TaCu2Al in Fm-3m | PET-OMat-S (machine-learned potential) | B0 158 GPa
BeZnI3Br in P1 | rVV10 | B0 12 GPa
ScRhPdCu in Pmmm | PBEsol | B0 169 GPa
alpha-quartz silicon(IV) oxide | r²SCAN | B0 38 GPa [experiment: bulk modulus = 36.5 GPa (quartz, isotropic polycrystalline average)]